Simulation summary

Task: estimate the HSE06 result for a Ru<sub>Rh</sub> (q = 0) center (site 1 of 2) in Al<sub>4</sub>Rh<sub>3</sub>Ru (Pmmm) (32-atom cell, from the pure elements) (remark: doubtful: it includes the strain energy of another functional's geometry).
Answer: defect formation enthalpy ΔH<sub>f</sub> 0.83 eV

Q: What does rev-vdW-DF2 give for the (10-11) surface of RhPd4 (R-3m) (9.4 Å film)?
A: The density of states within about 0.2 eV of the Fermi energy is 2.014 states/eV per atom.

Task: estimate the vdW-DF-cx result for a 2D sheet of Mo<sub>2</sub>Se<sub>3</sub>Te (C2/m) (1 layer) (remark: doubtful).
Answer: E<sub>vac</sub> − E<sub>VBM</sub> 5.54 eV

Q: What does MACE-MPA-0 (machine-learned potential) give for a Pd<sub>Cu</sub> center in infinite-layer CuCaO<sub>2</sub> (1 in 8)?
A: The substitution energy is 0.77 eV.

Q: What does HSE06 give for the (110) surface of ZrAuGa (F-43m) (4.4 Å film)?
A: The electron affinity (EA) is 3.75 eV.

Q: What does PBEsol give for CdGa2HfO6 (P-3m1) (remark: doubtful)?
A: The hole eff. mass (directional harmonic avg.) is 1.610 m0.

Task: estimate the r2SCAN+rVV10 result for a Sb<sub>Bi</sub> center in NbBiMnO<sub>5</sub> (P1) (1 in 4).
Answer: calculated largest gap near E<sub>F</sub> 2.204 eV and calculated energy separation between the highest filled and lowest empty states 2.204 eV

Task: estimate the HSE06 result for IrTa<sub>3</sub>Zr<sub>2</sub> (P6<sub>3</sub>/mmc).
Answer: calculated bandgap 0.00 eV

Q: What does MACE-MPA-0+D3(BJ) (machine-learned potential) give for FeTlKRbO<sub>4</sub> (I-4) (remark: not the ground state)?
A: The volume is 18.4 Å^3/atom.

Q: What does HSE06 give for BeCdSn2P4 (#82) (remark: doubtful)?
A: The electron band mass is 0.25 m0.

Q: What does BLYP give for a V<sub>Al</sub> (q = 0) center (4-fold site) in Al<sub>3</sub>MgBa<sub>2</sub>Ge<sub>4</sub> (P-4m2) (30-atom cell, from the pure elements) (remark: doubtful: it includes the strain energy of another functional's geometry)?
A: The defect formation enthalpy ΔH<sub>f</sub> is -0.65 eV.

Task: estimate the PBEsol result for PtLaMg<sub>2</sub> (Cmcm).
Answer: volume 22.8 Å^3/atom